Calculations on the (201) surface of ScHf5N5 (C2/m) with r²SCAN yield a work function φ of 2.71 eV.
Calculations on a (102)-oriented LiCu2P2 surface (I4/mmm, tetragonal) with r²SCAN yield a work function φ of 4.45 eV.
With GGA-PBEsol, we obtain for a (101)-oriented Li4RuH5 surface (I4/m, tetragonal) a work function φ of 2.75 eV.
Calculations on the (210) surface of Co2MnSn (Fm-3m) with GGA-PBEsol yield a work function φ of 4.46 eV.
Calculations on a (101)-oriented Y3Zr2N4 surface (C2/m, monoclinic) with r²SCAN yield a work function φ of 2.26 eV.
Calculations on a (10-1)-oriented Hf2CoIn surface (C2/m, monoclinic) (ISPIN = 1) with r²SCAN yield a work function φ of 4.17 eV.
With r²SCAN, we obtain for a (110)-oriented Co8N surface (Fm-3m, cubic) a work function φ of 4.52 eV.
With r²SCAN, we obtain for a (110)-oriented MnFe2Co3 surface (P4/mmm, tetragonal) a work function φ of 4.80 eV.
Calculations on a (221)-oriented TiTaRu2 surface (Fm-3m, cubic) with r²SCAN yield a work function φ of 4.10 eV.
Calculations on the (10-11) surface of Nb5Si3 (P63/mcm) with r²SCAN yield a work function φ of 3.88 eV.
With r²SCAN, we obtain for a (031)-oriented Y3Cu surface (Pnma, orthorhombic) a work function φ of 3.40 eV.
Calculations on a (11-21)-oriented YTh2B6C3 surface (P6/mmm, hexagonal) with r²SCAN yield a work function φ of 3.21 eV.
Calculations on a (201)-oriented Th2Ni2Pd surface (P4/mbm, tetragonal) (ISPIN = 1) with r²SCAN yield a work function φ of 3.13 eV.
Calculations on the (10-1) surface of Ho2GaSi (P21/m) with r²SCAN yield a work function φ of 2.58 eV.
With r²SCAN, we obtain for a (110)-oriented HfNb2Mo surface (F-43m, cubic) a work function φ of 4.39 eV.
With r²SCAN, we obtain for the (110) surface of Nb4V2Si5 (Ibam) a work function φ of 4.97 eV.